Calculated properties

formula	space group	functional	width of the hyperbolic range of photon energy [eV]	chroma C*	lightness L*	redness a*	yellowness b*	least plasma energy over polarisations [eV]
ordered PdAlGe0.5Si0.5	Pnma, orthorhombic	DFT (r2SCAN)	0.00	2	72	1	2	5.26